Calculated properties

Sc4O (space group Cmce, orthorhombic) by r²SCAN+rVV10 (remark: the magnetic order is undecided) → largest atom-resolved magnetic moment 0.23 μB, spontaneous magnetization 0.31 T, magnitude of the spin polarization at the Fermi level 50 %, FM stabilisation energy against the most favourable competing order 3 meV per magnetic atom
AgCrF6 (space group P-1, triclinic) by r2SCAN → bulk modulus K 30 GPa
Ga2SiS (space group I-42d, tetragonal) by AMSET without the carriers' screening of phonons (r²SCAN's bands fitted to HSE06's, with spin-orbit coupling) → Seebeck coefficient calculated with AMSET at 900 K and an electron concentration of 10¹⁹ cm⁻³ -494 uV/K, polar optical phonon scattering rate of electrons in the pure crystal at 900 K 85.8 per ps, Fröhlich scattering fraction for electrons in the impurity-free crystal at 900 K 83 %
MgB12 (space group Fm-3m, cubic) by r²SCAN with the gap of HSE06, with independent particles → largest principal value of the long-wavelength refractive index n∞ 3.58, E0 (Wemple-DiDomenico model) 3.9 eV
CdS (space group P63mc, hexagonal) by an optimally tuned hybrid (PBE-based) → tuned SR EXX fraction 31.3 %, second central moment of the Wannier function used in the tuning procedure 2.74 Å²
Bi2MgMnO6 (space group P21/c) by r2SCAN → bulk modulus K 127 GPa
Na2GeP2 (space group Ibam) by r²SCAN+rVV10 → modulus of rigidity 12 GPa, elastic modulus (E) 32 GPa
ordered In0.75Al0.25P (space group I-42m, tetragonal) by r²SCAN+rVV10 → cell volume per atom 24.1 Å3/atom